Calculated properties

Task: estimate the r2SCAN+SOC result for Sr replacing La in Ca2Mg3La intermetallic in No. 123 (1 of 4 replaced).
Answer: average DOS within approximately ±0.4 eV of the Fermi level 0.878 states/eV per atom

Q: What does DFT (LDA) give for the (110) surface of Cd2OSe in Cmc21 (3.6 Å film) (remark: doubtful: it includes the strain energy of another functional's geometry)?
A: The surface formation energy is 0.52 J m⁻².

Task: estimate the DFT (LDA) result for a (1 1 0)-oriented surface of TiNi4 intermetallic in No. 87 (thickness t = 4.0 Å).
Answer: theoretical electronic band gap 0.00 eV

Task: estimate the PBEsol+D3(BJ) result for CdHg2Zn2S5 in R3m.
Answer: hole effective mass mh* harmonically averaged over directions 0.209 mₑ

Task: estimate the vdW-DF result for Ba2Pt3PdZn4 intermetallic in No. 115.
Answer: average DOS within approximately ±0.4 eV of the Fermi level 0.332 states/eV per atom

Task: estimate the DFT-r2SCAN result for the (100) surface of HfTiNiSi2 in I-4m2 (9.5 Å film).
Answer: average distance from each atom to its closest neighbor 2.450 angstrom, slab thickness d between the centres of the outermost atoms 8.278 angstrom and closest atom–atom distance 2.231 angstrom

Task: estimate the PET-OMat-S (machine-learned potential) result for YU3Bi4 intermetallic in No. 221.
Answer: formation energy -0.08 eV/atom

Q: What does DFT-PBEsol give for Mn substituting for Ni (11-fold site) in Ni2Ge in P63/mmc (1 in 24)?
A: The lattice parameter a is 3.982 angstrom, the lattice parameter c is 5.006 angstrom, the average nearest-neighbor distance at the 11-coordinate dopant site is 2.534 angstrom and the atomic volume change ΔΩ/Ω0 is 0.343 %.

Task: estimate the HSE12s result for a neutral N vacancy defect (site 2 of 4) in zirconium molybdenum nitride Zr2MoN3 in No. 12 (calculated in a cell of 36 atoms).
Answer: average DOS within approximately ±0.4 eV of the Fermi level 0.243 states/eV per atom

Task: estimate the DFT-r2SCAN result for a (1 1 0)-oriented surface of vanadium tin sulfide VSnS4 in No. 74 (thickness t = 9.8 Å) (remark: doubtful).
Answer: spin polarization around the Fermi energy 42.28 %

Task: estimate the DFT-PBEsol result for a (0 0 1)-oriented surface of Ti6MoCo5 intermetallic in No. 71 (thickness t = 12.6 Å).
Answer: average distance from each atom to its closest neighbor 2.481 angstrom, slab thickness d between the centres of the outermost atoms 10.58 angstrom and closest atom–atom distance 2.350 angstrom

Task: estimate the DFT-PBEsol result for RhPt2Cu5 intermetallic in No. 139.
Answer: cell volume per atom 12.7 Å^3/atom

Q: What does DFT-PBEsol give for RuCo2Ni2Al5 in Amm2?
A: The lattice parameter a is 2.941 angstrom, the lattice parameter b is 4.020 angstrom, the lattice parameter c is 20.10 angstrom, the ρ is 6.586 g/cm³, the average distance from each atom to its closest neighbor is 2.461 angstrom and the closest atom–atom distance is 2.432 angstrom.

Task: estimate the TPSS result for a neutral H interstitial in AgAl5 intermetallic in No. 123 (calculated in a cell of 24 atoms) (remark: doubtful).
Answer: average DOS within approximately ±0.4 eV of the Fermi level 0.338 states/eV per atom

Task: estimate the DFT-HSE06 result for a (0001)-oriented surface of yttrium palladium boride Y2Pd6B in No. 166 (thickness t = 13.9 Å).
Answer: work function Φ 4.30 eV

Task: estimate the PET-OMAD-S (machine-learned potential) result for Cu4Ge2SeSTe4 in Cm.
Answer: polycrystalline transverse sound velocity 1.852 km s⁻¹ and elastic Debye temperature θD 215.0 K

Task: estimate the vdW-DF2 result for the (110) surface of IrPt8 in I4/mmm (11.7 Å film) (remark: doubtful: it includes the strain energy of another functional's geometry).
Answer: surface formation energy 1.31 J m⁻²

Q: What does HSE06+D3 give for an atomically thin sheet of GaSF in No. 58 (layer count 4)?
A: The theoretical minimum direct band gap is 4.779 eV.

Q: What does DFT-HSE06 give for As replacing C in mercury(II) cyanamide in No. 14 (1 of 8 replaced)?
A: The theoretical widest gap in the density of states around EF is 1.383 eV, the theoretical HOMO-LUMO gap is 1.201 eV, the total spin moment ms of the cell is 1 μB and the max. atomic spin moment ms is 0.365 μB.

Q: What does r2SCAN+rVV10 give for MgMn2Rh3 in P4/mmm (remark: doubtful: it includes the strain energy of another functional's geometry)?
A: The formation energy is -0.44 eV/atom.

Q: What does WC give for a sheet of CdCl2?
A: The electron affinity (EA) is 4.02 eV.

Task: estimate the vdW-DF-cx result for Rh5Pt intermetallic in No. 123 (remark: doubtful: it includes the strain energy of another functional's geometry).
Answer: formation energy -0.01 eV/atom

Q: What does DFT-HSE06 give for a neutral H interstitial in aluminum hafnium zirconium carbide Al4Hf2ZrC6 in No. 166 (52-atom cell, μi = μi(pure element)) (remark: doubtful: it includes the strain energy of another functional's geometry)?
A: The ΔEf is -0.39 eV.

Q: What does DFT-HSE06 give for a (100) film of Au4Cu5Zn (about 13 Å thick (on the ordered crystal's own axes)) (remark: doubtful)?
A: The average DOS within approximately ±0.2 eV of the Fermi level is 0.230 states/eV per atom.